Compound & System & Method & Remark & Bader charge of the Al atom [e] & Total Bader charge of the ligands [e] & Outward displacement of the Al atom [Å] & Length of the Al atom's shortest bond to the surface [Å] & Number of the Al atom's remaining bonds to the surface \\
\hline
α-AlF$_3$(01-12), six-coordinated site & top Al atom (originally bonded to 6 F) carrying 3 OH (the surface has 3 F fewer), periodic surface cell, 1.92 nm² in area & r2SCAN+rVV10 & a state may be metastable & 2.62 & -2.55 & -0.22 & 1.78 & 2 \\